Simulation summary

crystal & symmetry & case & functional & remark & result \\
\hline
Hf$_{2}$TiSe$_{4}$Te$_{2}$ & P3m1 & (0001)-plane biaxial strain: +0.8% & PBE+D3(BJ) & - & strain energy 0.959 meV atom⁻¹; half-trace of the in-plane stress tensor (compression negative) 0.836 GPa \\
ordered PdTe$_{0.5}$Se$_{0.5}$S & Pc & +3.6% [001] uniaxial strain, lateral dimensions fixed & PBEsol & doubtful: it relaxed to a cell whose proportions differ from the given one's by over 8% & strain energy 1.389 meV atom⁻¹; uniaxial stress (tension positive) 0.634 GPa \\
alpha-Ga & - & +2.4% [010] uniaxial strain, lateral dimensions fixed & PBEsol & doubtful & strain energy 4.324 meV atom⁻¹ \\
TiNbGe$_{2}$Si$_{2}$ & C2 & +2.25% shear deformation between [010] and [100] & PET-OMAD-S (machine-learned potential) & - & strain energy 2.394 meV atom⁻¹; shear stress τ 2.278 GPa \\
ordered W$_{0.2}$Mo$_{0.8}$C & Amm2 & (001)-plane biaxial strain: +0.8% & MACE-MPA-0 (machine-learned potential) & - & strain energy 3.039 meV atom⁻¹; half-trace of the in-plane stress tensor (compression negative) 5.870 GPa \\
ordered Zr$_{0.5}$Ti$_{0.5}$N & P$\bar{6}$m2 & (0001)-plane biaxial strain: -1.5% & PET-MAD-S 1.6 (machine-learned potential) & - & strain energy 8.648 meV atom⁻¹; half-trace of the in-plane stress tensor (compression negative) -8.733 GPa \\
WMoSe3Te & P3m1 & +1.6% biaxial strain in the (0001) plane, other dimensions held & rev-vdW-DF2 & - & strain energy 6.644 meV atom⁻¹; half-trace of the in-plane stress tensor (compression negative) 3.075 GPa \\
Ba$_{3}$ZrTi$_{2}$O$_{9}$ & P4mm & uniaxial strain ε = +1% along [001] & PBEsol & - & strain energy 0.456 meV atom⁻¹; uniaxial stress (tension positive) 1.086 GPa \\